1. C₆GeSi₃ (Cm): hybrid DFT (HSE06) mean distance from Si to its 2 nearest neighbours 1.887 Å, mean distance from Ge to its 2 nearest neighbours 1.900 Å
2. GeSc₄Si₃ (Cm): DFT (r2SCAN) mean distance from Si to its 2 nearest neighbours 2.461 Å, mean distance from Ge to its 2 nearest neighbours 2.505 Å
3. CN₆Si₂Y₂ (Immm): DFT (r2SCAN) mean distance from Si to its 2 nearest neighbours 1.628 Å